Computed values

[PET-OMat-S (machine-learned potential)] AlRu₂W [Fm-3m, no. 225] (remark: without LO-TO splitting): highest optical phonon frequency at Γ = 293 1/cm
[PET-OMat-S (machine-learned potential)] W2MoSi6 [C222], -2% biaxial strain in the (001) plane (remark: without LO-TO splitting): highest optical phonon frequency at Γ = 420 1/cm